Simulation summary

Crystal	Symmetry	Functional	Result
orthorhombic Y6Cu5Ag	Cmmm	r2SCAN	ε2^inter(0.5 eV) 48; ε2^inter(0.75 eV) 49; ε2^inter(1 eV) 33; ε2^inter(1.25 eV) 13; ε2^inter(1.5 eV) 6.8; ε2^inter(2 eV) 5.4
rhombohedral Sc2AgC	R-3m	r2SCAN	reflectance at a wavelength of 450 nm 40 %; reflectance at a wavelength of 550 nm 47 %; reflectance at a wavelength of 633 nm 48 %; reflectance at a wavelength of 650 nm 48 %
RhPt3In2	Pmc21	r2SCAN	average interband contribution to Im(ε) in the 800–2500 nm range 52
tetragonal Ti3WCo2	P4/mmm	r2SCAN	DOS at the Fermi level 0.71 per eV per atom
tetragonal Cs3SrAg2(SCN)7	I-42m	r2SCAN	nearest-neighbour C–N distance 1.17 Å; nearest-neighbour C–S distance 1.64 Å; nearest-neighbour Ag–S distance 2.54 Å; nearest-neighbour Sr–N distance 2.72 Å; nearest-neighbour Cs–N distance 3.20 Å; nearest-neighbour Cs–C distance 3.66 Å
monoclinic AmV(PO4)2	C2/m	r²SCAN+U	nearest-neighbour P–O distance 1.51 Å; nearest-neighbour V–O distance 1.92 Å; nearest-neighbour Am–O distance 2.42 Å
monoclinic KHgMnCl5	C2/c	r²SCAN+U+rVV10	site-averaged Mn spin moment (incl. induced contributions) 5 μ_B
tetragonal HfZrAl2	P4/mmm	r2SCAN	average interband contribution to Im(ε) in the 800–2500 nm range 26